gaseous AsH2(OSiMe3) (name: (trimethylsiloxy)arsine) was studied in binary-encounter-Bethe (BEB) theory on G0W0 levels//ωB97X-D3(BJ) (remark: not checked against measurements), where its Maxwellian electron-impact ionization rate coefficient at Te = 2 eV equals 4.1e-16 m³/s, its Maxwellian electron-impact ionization rate coefficient at Te = 3 eV equals 3.6e-15 m³/s, its Maxwellian electron-impact ionization rate coefficient at Te = 5 eV equals 2.5e-14 m³/s and its Maxwellian electron-impact ionization rate coefficient at Te = 10 eV equals 1.3e-13 m³/s. amorphous Ta₄N with one Ta atom replaced by Cu (mean over sites) was studied in PBEsol on r2SCAN geometries (remark: not checked against measurements; a learned potential made the glass; sites were chosen for an easy hop of the host's atom), where its E_bind to an adjacent Ta vacancy (> 0 for attraction) equals 0.00 eV and its relative activation energy for vacancy hopping vs Ta (barrier difference less binding) equals -0.16 eV. The etch reaction 1/2 Y2O3(s) + 3 HCl(g) + 2 pyridine(g) → YCl3(py)2(g) + 1.5 H2O(g) (py = pyridine) of bulk Y2O3 (Ia-3) was studied in r2SCAN+rVV10, where its energy of the overall reaction per atom removed equals -1.66 eV. an extra Ar atom in amorphous WSi2 (mean over cells, without zero-point energy) was studied in RPBE on rescaled r2SCAN geometries (remark: not checked against measurements; a cell of the glass isn't fully settled; the settled glass's own saddles weren't calculated, which makes the barrier unsure; the chain of hops may not join up in DFT; for H in metallic glasses such barriers are mostly above the measured ones; a learned potential made the glass), where its activation energy of permeation per atom, from Ar gas equals 8.97 eV. an isolated In adatom at the A-type step (square microfacet) of Pt(111) was studied in transition-state theory on RPBE with PBEsol's prefactor (remark: the same calculation in r2SCAN+rVV10 missed its lab check on barriers; only a scale, as the barrier is under 3 kT), where its k_terrace per path for hopping (T = 25 °C) equals 7.1e+10 s⁻¹, its k_terrace per path for hopping (T = 100 °C) equals 1.3e+11 s⁻¹, its k_terrace per path for hopping (T = 250 °C) equals 2.5e+11 s⁻¹ and its k_terrace per path for hopping (T = 400 °C) equals 3.6e+11 s⁻¹. An O atom (bonded to 4 In; 3.88 Å from the defect) at interstitial H (charge -1; as a hydroxyl; nearest metals In at 2.4 Å, In at 2.5 Å, In at 2.7 Å, In at 2.9 Å and In at 2.9 Å) in In₂O₃ with an amorphous structure was studied in HSE06 on r2SCAN geometries (remark: such values missed their lab check; a learned potential made the glass; it may ionize in a larger cell; metals trap two of the electrons, and in HSE06 such forms are almost never as stable as charge +1; includes a lasting rearrangement of the glass), where its ¹⁷O quadrupole coupling C_Q (eQV_zz/h) equals 3.25 MHz. Within ωB97X-D3(BJ), the transition state of the gas-phase ligand exchange Ru(acac)3 + BH3 → RuH(acac)2 + BH2OC(CH3)(CHC(CH3)(O)) (doublet path, step 1 of 2; acac: acetylacetonate) is found to have a Ru–O distance (bond broken in the reaction) of 2.08 angstrom, a Mayer bond order of the Ru–O bond broken in the reaction of 0.63, a B–H distance (bond broken in the reaction) of 1.24 angstrom, a Mayer bond order of the B–H bond broken in the reaction of 0.79, a Ru-H internuclear distance for the bond formed in going from reactants to products of 2.11 angstrom and a Mayer bond order (MBO) of the Ru–H bond created during the reaction of 0.23. Within ωB97M-V//ωB97X-D3(BJ), the gas-phase formation of InBrF₂ and BBr₂F from InF₃ and BBr₃ via ligand exchange (remark: not checked against measurements) is found to have a heat of reaction ΔH at 298 K of -152.9 kJ mol⁻¹, a ΔrG(100 °C, 1 bar) of -158.6 kJ mol⁻¹, a ΔrG(200 °C, 1 bar) of -159.9 kJ mol⁻¹, a ΔrG(300 °C, 1 bar) of -161.2 kJ mol⁻¹ and a ΔrG(400 °C, 1 bar) of -162.4 kJ mol⁻¹. Pt substituting for Ga (Pt_Ga) in GaAs (charge +1, no free-carrier scattering, 1e20 defects/cm³, 300 K, relaxation-time approximation) was studied in PBEsol (partly with r2SCAN force constants) + T-matrix and Boltzmann transport (remark: the same calculation in r2SCAN missed its lab check on dopants that give free carriers; the defect's scattering is probably a little low; rough, as its electronic state depends on the k-points; the force constants are rough; sensitive to a small gap between the defect's levels), where its frequency up to which the spectral thermal conductivity integrates to 50% of κ_lat equals 2.0 THz and its phonon mean free path (MFP) at which cumulative κ reaches 50% of the total equals 54 nm. The ligand transfer F* + SiHCl3 → Cl* + SiHFCl2, which hands Cl to a top Zn atom (originally bonded to 4 F and 1 O) on fluorinated wurtzite ZnO(101̄0) with 11.9 F/nm² (1.34 nm² cell) was studied in r2SCAN+rVV10 (remark: the ligand ends on another atom; the surface is metastable, as it has a lower form), where its Cl-Zn distance in the product between the atoms that were meant to bond equals 4.94 angstrom. a ferroelectric Pca2_1 ZrO₂(111) film sandwiched between Ru(0001) electrodes under short-circuit conditions (8 cation planes thick, hcp Ru strained to fit the film, abrupt single-domain model, polarization counted from cubic fluorite) was studied in PBEsol on r2SCAN+rVV10 geometries (remark: the same calculation in r2SCAN+rVV10 missed its lab check; includes any change in the interface's bonding), where its switching-induced shift of the electron injection barrier (P away from minus toward the electrode) equals -0.23 eV. Within r2SCAN-D4/SMD//B3LYP-D4 with no outer waters, the aqueous reduction [WO₂Cl₂(OH)₂]²⁻ + H⁺ + e⁻ → [WOCl₂(OH)₃]²⁻ (remark: the same calculation in ωB97M-V/SMD missed its lab check; the method's mean absolute error on like measurements is 0.26 V) is found to have a standard reduction potential vs. SHE of -0.82 V. the reactant complex of the gas-phase ligand exchange Rh(hfac)(CO)2 + AlCl3 → RhCl(CO)2 + Al(hfac)Cl2 (singlet; hfac: hexafluoroacetylacetonate) was studied in r2SCAN-D4//ωB97X-D3(BJ) (remark: not checked against measurements), where its enthalpy at 298 K with respect to the infinitely separated reactants equals -71.3 kJ mol⁻¹. the reaction NHNH* → NHN* + H* on Ir(100) was studied in harmonic transition-state theory on r2SCAN+rVV10//rev-vdW-DF2 (remark: the same calculation in rev-vdW-DF2 missed its lab check on barriers), where its decadic logarithm of the forward rate coefficient in s⁻¹ at 200 °C equals 2.3, its decadic logarithm of the forward rate coefficient in s⁻¹ at 300 °C equals 4.3, its decadic logarithm of the forward rate coefficient in s⁻¹ at 400 °C equals 5.6, its log10 kb (s⁻¹ per site, unit coverages) at 300 °C equals 3.4 and its log10 of the fraction of gas-phase collisions with the surface that lead to reaction at 300 °C equals 0.0. Within PBEsol (partly with r2SCAN force constants) + T-matrix and Boltzmann transport, La substituting for C (La_C) in 4H-SiC (4H polytype, hexagonal (h) C site, charge +3, La relaxed off the site, no free-carrier scattering, 1e20 defects/cm³) (remark: the same calculation in r2SCAN missed its lab check on dopants that give free carriers; the defect's scattering is probably a little low; from a small supercell, whose images affect the defect strongly) is found to have a ⟨τph-def⁻¹⟩ at 2 THz (IFC perturbation only) of 1.2 ns⁻¹, a ⟨τph-def⁻¹⟩ at 3 THz (IFC perturbation only) of 9.4 ns⁻¹, a ⟨τph-def⁻¹⟩ at 4 THz (IFC perturbation only) of 97 ns⁻¹, a ⟨τph-def⁻¹⟩ at 6 THz (IFC perturbation only) of 160 ns⁻¹, a ⟨τph-def⁻¹⟩ at 8 THz (IFC perturbation only) of 210 ns⁻¹ and a ⟨τph-def⁻¹⟩ at 12 THz (IFC perturbation only) of 200 ns⁻¹. The band of the O-H stretch of OH bonded to Ga and In (one mode per cell) at the reacting site before the step O-H* + TiCl4 → O-TiCl3* + HCl on amorphous InGaZnO₄ with 6.9 OH/nm² (1.2 nm² cell) was studied in rev-vdW-DF2 (remark: not checked against measurements; one small patch, and a learned potential made the glass), where its absolute IR intensity A per cell (E-field perpendicular to the surface) equals 11 km/mol. Within HSE06 ΔSCF on r2SCAN+rVV10 geometries, a C atom (in C5HCuF6O2; bonded to H and 2 C) of the adsorbed product of the step O-H* + Cu(hfac)2 → O-Cu(hfac)* + Hhfac on α-cristobalite SiO₂(101) slab with single (Q3) silanols at a coverage of 4.9 nm⁻² (coverage 0.61 per nm²) (remark: not checked against measurements; the product may have lower forms) is found to have a C 1s BE shift from C with 4 bonded H neighbors in CH₄ vapor of 0.42 eV. An O atom (bonded to 1 In, 1 Ga and 2 Zn; 2.93 Å from the defect) at interstitial H (charge +1; as a hydroxyl; nearest metals Zn at 2.3 Å, Ga at 2.4 Å, Zn at 2.5 Å, Ga at 2.6 Å and Zn at 3.1 Å) in amorphous In-Ga-Zn-O (In:Ga:Zn = 1:1:4) was studied in HSE06 on r2SCAN geometries (remark: such values missed their lab check; a learned potential made the glass; includes a lasting rearrangement of the glass), where its ¹⁷O quadrupole coupling C_Q (eQV_zz/h) equals 2.00 MHz. One HF molecule in amorphous SiOₓ with x = 1.75 (modelled as Si40O70) (at one cell's lowest site, centred 2.74 Å from the nearest atom of the undisturbed glass, closest contact H to O 1.77 Å) was studied in r2SCAN+rVV10 (remark: not checked against measurements; the glass is a bond-switching model), where its solution energy E_sol (gas-phase reference, negative = bound) equals -0.49 eV and its ΔZPE of dissolution equals 0.07 eV. Within r2SCAN molecular dynamics, one impact of a neutral 25 eV Kr atom on TiN(100) surface without adsorbates (incident along the normal, on a line that passes 1.08 Å from N at the top and 1.12 Å from Ti 0.2 Å below the top, slab at 0 K, depths below the host's highest atom, negative above it) (remark: one trajectory, not a mean) is found to have a distance from the projectile to the nearest atom at 1.3 fs of 4.19 angstrom, a distance from the projectile to the nearest atom at 9.8 fs of 3.57 angstrom, a distance from the projectile to the nearest atom at 18.4 fs of 2.96 angstrom, a distance from the projectile to the nearest atom at 27.1 fs of 2.41 angstrom, a distance from the projectile to the nearest atom at 36.4 fs of 2.01 angstrom and a distance from the projectile to the nearest atom at 43.3 fs of 1.86 angstrom. Within r2SCAN+rVV10//rev-vdW-DF2, the reaction WOF4* → WF4* + O* on Si-terminated tetragonal WSi2(112) precovered with 4.8 CH3 per nm² (1.24 nm² cell) (remark: the same calculation in rev-vdW-DF2 missed its lab check on clean surfaces' barriers; the surface itself rearranges; the layer rearranges into a higher form than its reference, and a lower one may exist; a lower path may have been missed; DFT didn't follow the whole path) is found to have an activation barrier relative to the adsorbed reactant of 1.13 eV and an apparent activation energy relative to the gas-phase reactant of 0.73 eV. Within rev-vdW-DF2, solid Ni(C11H25NPS)2 (C11H25NPS has SMILES CC(C)N=P([S-])(C(C)(C)C)C(C)(C)C) (molecular crystal, space group P21/c, 4 formula units per primitive cell) (remark: this method missed its lab check on differences between like compounds; this functional's sublimation energies depend on the pseudopotentials) is found to have an E_sub (no ZPE or thermal corrections) of 152.7 kJ mol⁻¹, a heat of sublimation at 298 K (approximated as static energy − 2RT) of 147.8 kJ mol⁻¹, an E_coh (relative to isolated molecules at the in-crystal geometry) of 159.3 kJ mol⁻¹ and a negative of the monomer deformation energy in the crystal (−E_def) of -6.5 kJ mol⁻¹. Within rev-vdW-DF2, CH3OH adsorbed on Mo(321) precovered with 7.2 Cl per nm² (1.11 nm² cell) is found to have a Bader net charge Q_ads of 0.00 e, a change in surface work function after adsorption of -0.51 eV and a highest harmonic vibrational frequency of the adsorbate of 3092 cm⁻¹. The etch step (*Ge)GeHCl2 → *GeH + GeCl2(g) (GeCl2 leaving) on (111)-oriented germanium in which every top surface atom carries one H atom (1.25 nm² cell) was studied in transition-state theory on RPBE//r2SCAN+rVV10 (remark: r2SCAN+rVV10 missed its lab check on barriers), where its barrier-crossing rate constant at 25 °C, expressed as log10(k/s⁻¹) equals -10.8, its barrier-crossing rate constant at 250 °C, expressed as log10(k/s⁻¹) equals -0.7 and its barrier-crossing rate constant at 600 °C, expressed as log10(k/s⁻¹) equals 4.8.